Computed values

tantalum molybdenum sulfide (TaMoS4) in No. 187
functional: r2SCAN+D3(BJ)-ATM
volume: 18.9 Å³/atom

SnSi2Ge3 in No. 9, (001) biaxial strain, ε = -0.75%
functional: PBEsol
calculated band gap: 0.28 eV

Cu3Au-type PtCu3
functional: PBEsol
volume: 12.3 Å³/atom

scandium aluminum nitride (Sc2AlN3) in No. 71, (001) biaxial strain, ε = +3%
functional: r2SCANh
calculated smallest direct gap: 2.784 eV

Cd6S3SeTe2 in No. 156, ε_biax = +4.5% in the (0001) plane, all other strains zero
functional: PBE
remark: doubtful: the gap is so narrow that the bands may be crossed or inverted
calculated smallest direct gap: 0.059 eV

Zr2PtAg in P4/mmm
functional: revPBE
remark: doubtful: it includes the strain energy of another functional's geometry
energy of formation: -0.45 eV/atom

Nb2CAs MAX phase in P63/mmc, +1.2% biaxial strain in the (0001) plane
functional: PET-OMat-S (machine-learned potential)
volume: 14.8 Å³/atom

TiSiO4 in Cmmm, on the lattice of SnSiO4
functional: LDA
elastic Debye temperature: 876.9 K

Ge2VSbS5 in No. 156
functional: rVV10
energy of formation: -0.49 eV/atom

hafnium zirconium titanium silicide (HfZr5Ti4Si6) in No. 38
functional: revPBE
remark: doubtful: it includes the strain energy of another functional's geometry
energy of formation: -0.85 eV/atom

Se (selenium) in No. 221
functional: vdW-DF-cx
density of states within about 0.2 eV of the Fermi level: 0.516 states/eV per atom
mean Fermi velocity: 15.77 10⁵ m/s

Al2NP in P3m1, -2% biaxial strain in the (0001) plane
functional: PBEsol+D3(BJ)
lowest optical phonon at the zone centre (negative if imaginary): 136.2 cm⁻¹

GeSi4C7 in No. 174
functional: revPBE+D3(BJ)
calculated smallest direct gap: 0.295 eV

zinc-blende beryllium selenide
functional: PBEsol
lattice constant a: 5.135 Å
density: 4.317 g/cm³
mean distance to the nearest neighbour: 2.223 Å
observed: a = 5.14 Å (cF8), density 4.315 g/cm³ (sphalerite)

SbFeO3 in No. 160, +3% [1-100] uniaxial strain
functional: LAK
density of states within about 0.2 eV of the Fermi level: 0.111 states/eV per atom
spin polarisation near the Fermi level: -25.82 %
largest spin moment on one atom: 4.212 μB

full-Heusler VFe2Al, -3% [001] uniaxial strain
functional: PBEsol
remark: without LO-TO splitting
top optical phonon: 414 cm-1

scandium gallium germanide (Sc3GaGe) in No. 221
functional: PBE+rVV10L
shear modulus (Hill average): 37.83 GPa
Young's modulus (Hill average): 93.65 GPa
elastic constant C11: 173.5 GPa
elastic constant C12: 2.55 GPa
elastic constant C44: 20.35 GPa
Poisson's ratio (Hill average): 0.238

Al3PAs2 in No. 36
functional: rSCAN
calculated smallest direct gap: 2.458 eV

WN (tungsten mononitride) in No. 186
functional: PBEsol
density of states within about 0.2 eV of the Fermi level: 0.682 states/eV per atom
mean Fermi velocity: 3.960 10⁵ m/s

strontium zirconium titanium oxide (Sr2ZrTiO6) in No. 87, -2.25% strain along the [110] axis, no transverse cell relaxation
functional: HSE06
calculated smallest direct gap: 4.250 eV

SrSnO2 in P4mm
functional: rVV10
density: 5.573 g/cm³
mean distance to the nearest neighbour: 2.304 Å
lattice constant a: 4.207 Å
lattice constant c: 4.013 Å
mean distance from the Sr site to its 4 nearest neighbours: 2.483 Å

PbZnGeS4 in No. 160
functional: LDA
energy of formation: -0.41 eV/atom

HfSiO4 (hafnium silicate) in No. 65, at p = 6 GPa
functional: PBE
mean electron mass: 0.53 m_e

cotunnite-type SnCl2 in Pnma, +1.5% biaxial strain in the (100) plane
functional: HSE06@PBE
calculated smallest direct gap: 4.250 eV
observed: unstrained SnCl2 (Pnma): band gap 3.9 eV